Computed values

The band of the bend of SiH bonded to three Si (6 modes per cell) at the reacting site before the step SiHCl3(g) → SiCl3* + H* (at two bonded surface atoms (bare Si and bare Si)) on otherwise hydrogen-covered silicon (110) face (1.3 nm² surface cell) was studied in DFT (PBEsol) (remark: not checked against measurements), where its infrared band strength per cell for out-of-plane polarisation equals 2.3 km/mol. The band of the Si-O stretch of OH bonded to Hf and Si (mixed with the motion of the slab's own bonds; one mode per cell) at the reacting site after the step O-H* + HfCl4 → O-HfCl3* + HCl on (101) surface of α-cristobalite SiO₂ with 4.9 Q³ silanols/nm² (1.6 nm² surface cell) was studied in r2SCAN+rVV10 (remark: not checked against measurements; the product may have lower forms; less sure, as it couples to atoms that were held), where its infrared band strength per cell for out-of-plane polarisation equals 35 km/mol.